PBEsol on HSE06 bands + spin-orbit coupling gives MoSTe in R3m (+1% biaxial strain in the (0001) plane) (remark: doubtful) an electron mobility at 300 K (mean over directions) of 52.12 cm²/(V s), an electron mobility at 300 K (in the strained plane, on average) of 73.70 cm²/(V s), an electron mobility at 300 K (normal to the strained plane) of 8.965 cm²/(V s) and a hole mobility at 300 K (normal to the strained plane) of 49.23 cm²/(V s).
PBEsol on HSE06 bands + spin-orbit coupling predicts that AlGaP₂ in R3m, No. 160 (at 6 GPa) has an electron mobility at 300 K (mean over directions) of 396.5 cm²/(V s), an electron mobility at 300 K (in the basal plane) of 374.8 cm²/(V s), an electron mobility at 300 K (along c) of 439.9 cm²/(V s), a hole mobility at 300 K (mean over directions) of 178.5 cm²/(V s), a hole mobility at 300 K (in the basal plane) of 193.8 cm²/(V s) and a hole mobility at 300 K (along c) of 147.8 cm²/(V s).
PBEsol on HSE06 bands + spin-orbit coupling predicts that ScInGa2N4 in R-3m (+2.4% biaxial strain in the (0001) plane) has an electron mobility at 300 K (mean over directions) of 431.1 cm²/(V s), an electron mobility at 300 K (in the strained plane, on average) of 431.9 cm²/(V s), an electron mobility at 300 K (normal to the strained plane) of 429.5 cm²/(V s), a hole mobility at 300 K (mean over directions) of 48.30 cm²/(V s), a hole mobility at 300 K (in the strained plane, on average) of 35.01 cm²/(V s) and a hole mobility at 300 K (normal to the strained plane) of 74.89 cm²/(V s).
PBEsol on HSE06 bands + spin-orbit coupling gives GeC in P-6m2 (-3% biaxial strain in the (0001) plane) an electron mobility at 300 K (mean over directions) of 894.4 cm²/(V s), an electron mobility at 300 K (in the strained plane, on average) of 767.3 cm²/(V s), an electron mobility at 300 K (normal to the strained plane) of 1149 cm²/(V s), a hole mobility at 300 K (mean over directions) of 257.9 cm²/(V s), a hole mobility at 300 K (in the strained plane, on average) of 384.4 cm²/(V s) and a hole mobility at 300 K (normal to the strained plane) of 4.890 cm²/(V s).